First-principles data

HSE06 gives tetragonal Ag2BeSiTe4 in I-4 a complexity factor of the holes in HSE06 of 0.9, a hole mass in HSE06, in the lightest direction of 0.28 mₑ, a hole mass in HSE06, in the heaviest direction of 0.51 mₑ, a least vertical distance from the holes' band to the next, near its edge, in HSE06 of 0.14 eV, an assured complexity factor of the holes in HSE06 of 0.9 and an assured density-of-states mass of the holes in HSE06 of 0.39 mₑ.
r2SCAN+rVV10 predicts that tetragonal ScPd5Sn in P4/mmm has a bulk modulus of 153 GPa.
r²SCAN gives Cu3In2 in P-3m1 a density of 8.40 g/cm³, an energy above competing phases of 45 meV/atom, a cohesive energy of 3.30 eV/atom and a states at Fermi level of 0.23 per eV per atom.
r²SCAN gives orthorhombic CaFe2SiC in Cmcm a density of 4.71 g/cm³, an energy above competing phases of 140 meV/atom, a cohesive energy of 4.89 eV/atom and a states at Fermi level of 0.44 per eV per atom.
r2SCAN+rVV10 gives orthorhombic Y2Ga3Ge in Pmm2 a volume of 20.3 Å³/atom.
r²SCAN predicts that a dilute solid solution of hydrogen in orthorhombic ordered Zr0.25Ti0.75N in Cmmm has a heat of solution of H on N's site of -0.32 eV, a heat of solution of H on N's site at saturation of 0.13 eV and a change of volume by one atom of H on N's site of -0.1 Å³.
RPBE gives the (010) surface plane of orthorhombic Ti3MoGa2 in Cmmm an adsorption energy of H by RPBE of -0.46 eV, an adsorption energy of OH by RPBE of -1.19 eV and an adsorption energy of H less that of OH by RPBE of 0.73 eV.
r²SCAN predicts that tetragonal Gd2O2Te in I4/mmm (face: (0 0 1)) has a mean surface energy of the equilibrium shape of 0.81 J/m², a share of the equilibrium shape on its main form of face of 45 %, a flatness of the equilibrium shape of 1.394, an elongation of the equilibrium shape of 1, a sphericity of the equilibrium shape of 0.90 and a formation energy of a 5 nm particle of -3.055 eV per atom.